crystal, theory, remark, TS Si···F distance (bond cleavage) [Å], "imaginary frequency of the transition state (magnitude, rigid slab) [cm⁻¹]", total net Bader charge of the adsorbed species in the TS geometry [e], ZPVE correction to the forward barrier height [eV]
the reaction SiFCH3* → SiCH3* + F* on Si-terminated ZrSi2(021) (axes c < a < b), rev-vdW-DF2, "the barrier may be too low, as DFT didn't follow the whole path", 2.20, 125, -0.52, -0.03
surface dissociation step SiClF2* + * → SiClF* + F* on Co/Si-terminated CoSi2(110), rev-vdW-DF2, -, 2.48, 45, -0.60, -0.03